formula & system & functional & remark & O K-edge absorption onset shift relative to the same atom without the defect [eV] & centre-of-gravity shift of the O K-edge absorption spectrum with respect to the same atom in the defect-free cell [eV] \\
\hline
amorphous InGaZnO$_4$ with a low mass density of 5.53 g cm⁻³ & O atom (neighbours Ga at 1.80 Å (which has 4 O), Zn at 1.95 Å (4 O), In at 2.08 Å (3 O); 1.72 Å from the defect) at an O vacancy (charge 0; the missing O was bonded to 3 In and 1 Ga; nearest metals In at 2.2 Å, Ga at 2.2 Å, In at 2.4 Å, In at 2.8 Å and In at 3.0 Å) & r2SCAN with half a core hole & such values missed their lab check; a learned potential made the glass & 0.69 & 0.10 \\